compound	symmetry	theory	p-type doping limit above the valence-band top [eV]	n-type doping limit below the conduction-band bottom [eV]
trigonal InGeS	P-3m1	the study of doping limits (r2SCAN+rVV10, against HSE06's band edges)	-0.36	-0.58
tetragonal AgI	-	the study of doping limits (r2SCAN+rVV10, against HSE06's band edges)	-0.09	1.07